Q: What does r2SCAN give for a (10-10)-oriented surface of Ag5Al [P-62m, #189] (12.8 Å thin film)?
A: The average nearest-neighbor distance ⟨dNN⟩ is 2.778 Å, the extent of the slab's atomic coordinates along the surface normal is 11.40 Å and the minimum distance between any two atoms is 2.715 Å.

Task: estimate the PET-MAD-S 1.6 (machine-learned potential) result for NaN3 [C2/m, #12].
Answer: volume per atom 14.1 Å³ per atom

Task: estimate the HSE06 result for Pb substituting for In (PbIn) in Ge2BiInTe5 [P3m1, #156] (1 of 4 replaced) (remark: doubtful: it includes the strain energy of another functional's geometry).
Answer: energy of substitution -0.03 eV

Q: What does r2SCAN give for Ga substituting for Al (6-fold site) in Ti6Al7 [R-3m] (1 in 28)?
A: The a-axis length is 5.133 Å, the unit-cell parameter c is 27.37 Å, the average distance from the dopant site to its 6 nearest neighbors is 2.606 Å and the atomic volume change ΔΩ/Ω0 is -0.132 %.